First-principles data

When an In atom (bonded to 5 O; 3.63 Å from the defect) at an O vacancy holding one H (charge -1; as H on metal; the missing O was bonded to 3 In and 1 Ga; nearest metals In at 1.6 Å, In at 1.7 Å, In at 2.5 Å, In at 3.3 Å and In at 3.4 Å) in amorphous In-Ga-Zn-O (In:Ga:Zn = 4:1:1) is calculated with DFT (r2SCAN) (remark: not checked against measurements; a learned potential made the glass; it may ionize in a larger cell; metals trap two of the electrons, and in HSE06 such forms are almost never as stable as charge +1; without the cell's charged background, about 0.2 eV higher per unit of positive charge; with the core hole its sign may differ), the initial-state indium 1s core-electron binding energy minus its mean value in the film without defects is 0.09 eV and the In 1s BE shift (initial state only, same atom, defective minus pristine) is -0.02 eV.
When an O vacancy (charge +1; the missing O was bonded to 2 In and 1 Ga; nearest metals In at 1.8 Å, In at 2.1 Å, Ga at 2.6 Å, Ga at 3.2 Å and Ga at 3.4 Å) in amorphous In-Ga-O with In:Ga = 2:1 is calculated with LAK on r2SCAN geometries (remark: not checked against measurements; a learned potential made the glass; this form is never the stable one in HSE06), the rms width of the whole ESR spectrum from In, Ga and H hyperfine coupling is 437.5 mT, the overall ESR hyperfine broadening from In, Ga and H nuclei (standard deviation σ, single dominant nucleus excluded) is 40.7 mT and the spin PR (fraction of the ~180-atom supercell) is 0.034.
We ran transition-state theory on ωB97M-V//PBE0-D3(BJ) on the gas-phase reaction PF3 + H2O → PF2(OH) + HF (remark: not checked against measurements; the barrier from the reactants' complex may be much higher) and found that its log10 of the pseudo-first-order rate coefficient (s⁻¹) at 200 °C under 100 Pa of the co-reactant is -12.1, its log10 of the pseudo-first-order rate coefficient (s⁻¹) at 300 °C under 100 Pa of the co-reactant is -9.5 and its log10 of the pseudo-first-order rate coefficient (s⁻¹) at 400 °C under 100 Pa of the co-reactant is -7.6.
When Ca-substituted polar orthorhombic HfO2 with Ca on 3.12% of cation sites and 1.56% of the O sites vacant to compensate it ((111) film under -2% biaxial strain, one quasirandom Hf31CaO63 supercell, lowest of the unconstrained polarization-reversal paths found, 32 f.u. reversed) is calculated with HSE06 on r2SCAN+rVV10 geometries, the calculated band gap (at the transition state) is 5.39 eV.
When a free-standing (011) film of 12 cation layers cut from polar orthorhombic (Pca21) ZrO2 (polar axis c, with 1 × (F⁻ added on the positive face and O replaced by F on the negative face) per 38 Å² cell) is calculated with PBEsol on r2SCAN+rVV10 geometries (remark: not checked against measurements; rough, as the bare film leaves this phase), the ΔE_rxn per surface charge pair for bare slab + HF → modified slab + H2O is -1.954 eV.
We ran DFT (r2SCAN) on an H atom (neighbours Ga at 1.62 Å (which has 3 O), In at 1.95 Å (5 O); nearest O at 2.51 and 2.65 Å; H at 2.10 Å) at an O vacancy holding two H (charge 0; as two H on metals; the missing O was bonded to 2 In and 2 Ga; nearest metals Ga at 2.1 Å, In at 2.1 Å, Ga at 2.2 Å, In at 2.5 Å and Ga at 3.3 Å) in amorphous In-Ga-O with In:Ga = 3:1 (remark: such values missed their lab check, which had only other elements; a learned potential made the glass) and found that its ²H quadrupolar coupling constant (C_Q) is 0.093 MHz and its quadrupolar asymmetry is 0.02.
When (001)-oriented polar orthorhombic Hf0.5Zr0.5O2 (space group Pca2_1) between short-circuited (110)-oriented tungsten electrodes (8-cation-layer ordered-alloy film, bcc-W electrodes strained to the film lattice, monodomain, sharp interfaces, P relative to cubic fluorite, topmost cation layer fully substituted with Y, 1/2 O vacancies at the top interface per cation in that layer, P pointing toward the top electrode) is calculated with PBEsol on r2SCAN+rVV10 geometries (remark: the same calculation in HSE06 missed its lab check), the electron injection barrier at the electrode from which the polarization points away is 1.19 eV, the electron barrier height for polarization directed toward the interface is 0.85 eV, the hole SBH at the interface on the tail side of the polarization vector is 2.83 eV and the hole injection barrier at the electrode to which the polarization points is 3.17 eV.
When the reaction Ir(EtCp)(cod)* → Ir(EtCp)* + cod* on Ir(111) precovered with 5.0 O per nm² (1.61 nm² cell, cod: 1,5-cyclooctadiene) is calculated with harmonic transition-state theory on RPBE//rev-vdW-DF2 (remark: the barrier may be too high, as the path starts above the reactants' lowest state; any barrier to entering the layer is left out; DFT didn't follow the whole path; may be too fast, as any rise to the separated fragments isn't counted), the decadic logarithm of the reactive sticking coefficient at 300 °C in the absence of blocking by the layer is -28.3.
When Si–N bond cleavage in the silicon oxynitride cluster model Si(OSiH3)2(OH)-NHSiH3 by OH⁻ in aqueous solution (3 added explicit waters, c(etchant) = 1 mol/L, along the associative path) is calculated with r2SCAN-D4/SMD//B3LYP-D4 (remark: this method missed its lab check; in ωB97M-V/SMD it lies below a neighboring minimum, so is no barrier from that side), the ΔG(TS3, Si–N cleavage + H transfer) vs. separated reactants at 25 °C is 15.6 kJ mol⁻¹.
When (CH3)3CNH2(a) → (CH3)3CNH(a) + H(a) on the W(110) facet is calculated with non-spin-polarized r2SCAN+rVV10//rev-vdW-DF2 in VASP (remark: the same calculation in rev-vdW-DF2 missed its lab check; these minima needn't be the lowest), the forward reaction barrier relative to the local minimum directly before the TS is 0.738 eV and the reverse activation energy relative to the adjacent product-side local minimum is 1.755 eV.
We ran RPBE//rev-vdW-DF2 on the reaction TiI4* + AlH2* → AlH2I* + TiI3* on the Al-terminated Al3Ti(110) surface and found that its reaction barrier referenced to the separately adsorbed reactants is 0.33 eV.
We ran rev-vdW-DF2 on C2H2 adsorbed on the silicon-terminated (112) face of tetragonal MoSi2 already carrying 7.3 silicon adatoms per square nanometer (lateral cell area: 1.24 nm²) (remark: this method missed its lab check on clean surfaces; the surface itself rearranges; the layer rearranges into a lower form than its reference; the search may have missed a lower arrangement of the layer) and found that its surface binding energy of the adsorbate, Eb (negative if bound) is -2.50 eV and its E_ads − E_ads(clean surface), positive if weaker is -0.18 eV.
When B19 MoPt is calculated with DFT (r2SCAN) (remark: not checked against measurements), the contribution of open sheets to the total Fermi surface area is 77 %, the closed hole pockets, proportion of FS area is 15 % and the Se,closed/SFS (area ratio, closed electron pockets to total Fermi surface) is 7 %.
When a surface Ru atom (bonded to 9 Ru, and to Cl of the adsorbate; level with the adsorbate-free surface's top heavy atom; one of 3 alike) beside reacted AlMe2Cl (split into CH3Al (on Ru), CH3 (on Ru) and Cl (on Ru)) on bare Ru(0001) (coverage 0.99 per nm²) is calculated with r2SCAN ΔSCF on r2SCAN+rVV10 geometries (remark: its lab check passed, but had no case like this; other products may be lower), the Ru 3d5/2 core-level binding energy relative to EF (calibrated against one experimental peak) is 279.75 eV, the Ru 3d5/2 binding energy shift relative to the substrate peak is -0.25 eV, the initial-state component of the Ru 3d5/2 binding energy shift with respect to the substrate line is -0.19 eV and the core-hole screening contribution to the Ru 3d5/2 BE shift relative to the substrate signal is -0.06 eV.
When an isolated pair of neutral Sr and Au atoms (lowest electronic state found, relative to the separate atoms) is calculated with scalar-relativistic LDA (remark: not checked against measurements), the interaction energy ΔE_int at 1.4 Å is 40.42 eV, the interaction energy ΔE_int at 1.5 Å is 25.75 eV, the interaction energy ΔE_int at 1.6 Å is 16.03 eV, the interaction energy ΔE_int at 1.8 Å is 5.286 eV, the interaction energy ΔE_int at 2 Å is 0.434 eV and the interaction energy ΔE_int at 2.2 Å is -1.795 eV.
We ran rev-vdW-DF2 on the reaction SiHI2* → SiI2* + H* on Si-terminated CoSi2(111) (remark: not checked against measurements) and found that its reaction energy at infinite separation of the adsorbed species is -0.21 eV.
When the formation of the PH3⁺/AlCl2⁻ ion pair in electron collisions with free AlCl2(PH3) molecules is calculated with B2GP-PLYP-D3(BJ)//ωB97X-D3(BJ) (remark: not checked against measurements), the 0 K thermochemical threshold energy is 7.99 eV.
When an ordered monolayer of the alkene C8H3F5 (Si-H* + R-CH=CH2 → Si-CH2CH2R*, R = pentafluorophenyl) on Si(100)-(2×1):H with one H per dimer Si (Γ = 3.38 molecules nm⁻², 2/cell) is calculated with rev-vdW-DF2 (remark: not checked against measurements), the grafting energy per molecule from the vapour onto the ungrafted surface (favourable when negative) is -1.76 eV and the ΔE_rxn per unit area (vs uncoated surface + gas, negative if exothermic) is -6.0 eV/nm².
We ran RPBE on rescaled rev-vdW-DF2 geometries on substitutional C on one Si site 3.1 Å below the Si-terminated PtSi(011) surface (lattice constants ordered b < a < c, carbon displaced from the site upon relaxation) (remark: the same calculation in rev-vdW-DF2 missed its lab check on pure metals) and found that its substitution energy of C for Si (C referenced to gas-phase CH4 minus 2 H2, Si to solid Si) is 5.37 eV and its segregation energy E_seg with respect to the same type of site at a depth of 5.1 Å (negative if this site is favoured) is 0.35 eV.
We ran DFT (r2SCAN) on gallium on a zinc site at a coherent twin boundary (CTB) on (111) in ZnTe (zinc telluride) (space group #216) (rotation twin, q = +1) (remark: not checked against measurements) and found that its dopant segregation energy at the site closest to the fault plane, taken from the side of the polar fault with the lower dopant energy, negative values meaning segregation is favored is -0.001 eV.
When an unsupported 0.43-nm-thick nanosheet with (111) faces, made of RuAl (ruthenium monoaluminide) (space group #221) (5-atomic-layer slab, Al termination on both surfaces, 300 K, current ∥ [1-21]) is calculated with RPBE on rescaled r2SCAN geometries (remark: not checked against measurements; functionals differ widely on its moments), the ballistic conductance normalised to width is 3.95 G₀/nm, the ballistic electrical conductance divided by cross-section area is 0.702 ×10¹⁵ S/m², the ballistic G/A as a fraction of the bulk value is 0.527 and the ratio of electrical conductivity to that of the bulk for a common constant relaxation time is 0.317.
We ran r2SCAN+rVV10 on dimethylaluminium chloride adsorbed on adsorbate-free Rh(111) (coverage 1.01 per nm², reacted: split into AlCH3Cl (on Rh) and CH3 (on Rh), 1 Al-C bond opened) (remark: this method missed its lab check; counts from the monomer, though the vapour can be largely dimers; other products may be lower) and found that its adsorption energy of the reacted state relative to the gas-phase molecule (negative if exothermic) is -2.53 eV.
We ran RPBE on rescaled rev-vdW-DF2 geometries on the C_Sc defect in the topmost plane of the Sc-terminated (010) surface of ScSi (axes c < a < b, C relaxes off the site) (remark: the same calculation in rev-vdW-DF2 missed its lab check on pure metals; reference state: run without spin, though it may be magnetic; reference state: metastable, as the impurity lies lower away from the site) and found that its segregation energy E_seg with respect to the same type of site at a depth of 4.8 Å (negative if this site is favoured) is -1.40 eV.
We ran RPBE//r2SCAN+rVV10 on the etch step (*O)2Si(CH3)2 + HF(g) + HF(g) → (*O)SiF(CH3)2 + *OH + HF(g) (HF breaking the Si-O back bond, with a second HF as the proton's relay) on amorphous SiO2 with 4.1 Si-CH3 per nm² (at the Si that starts bonded to O at 1.64, O at 1.65, C at 1.84 and C at 1.85 Å, whose 1.65 Å bond breaks, 1.45 nm² cell) (remark: not checked against measurements; a better way to the gas may need less; may include the release of crowding strain; one patch of a glass that a learned potential made; one site of one small amorphous model) and found that its desorption energy E_des of the volatile product is -0.13 eV.